Q: What does r2SCAN give for an O atom (bonded to 3 In; 1.79 Å from the defect) at interstitial H (charge +1; as a hydroxyl; nearest metals Ga at 2.3 Å, In at 2.8 Å, In at 2.9 Å, In at 3.2 Å and In at 3.3 Å) in low-density amorphous InGaZnO4 (5.53 g/cm³) (remark: not checked against measurements; a learned potential made the glass; without the cell's charged background, about 0.2 eV higher per unit of positive charge; with the core hole its sign may differ)?
A: The initial-state chemical shift of the O 1s binding energy from its mean in the defect-free film is -0.06 eV and the initial-state oxygen 1s core-electron binding energy minus that of the same atom without the defect is 0.34 eV.